Task: estimate the ωB97X-D3(BJ) result for gaseous RuMeCl2⁺ (triplet, cation of: dichloro(methyl)ruthenium) (remark: a ground state's spin is unsure).
Answer: Ru–C interatomic distance 1.989 Å, r(Ru-Cl) (center to ligand) 2.106 Å, smallest angle between Ru–C and Ru–Cl bonds at the same Ru atom 103 deg, largest C–Ru–Cl bond angle 104 deg and θ_Cl-Ru-Cl 111 deg